DFT results

1. solid Co(C8H15N2O)2 (C8H15N2O has SMILES CC([O-])=C(C)N=NC(C)(C)C), P21212 molecular crystal, primitive cell of 6 formula units: rev-vdW-DF2 average Co-O bond distance 1.913 angstrom, average Co-N bond distance 1.910 angstrom, intermolecular d_min(H···H) 2.02 angstrom, shortest intermolecular carbon–hydrogen contact distance 2.73 angstrom, shortest intermolecular nitrogen–hydrogen contact distance 2.74 angstrom, shortest intermolecular cobalt–carbon contact distance 3.85 angstrom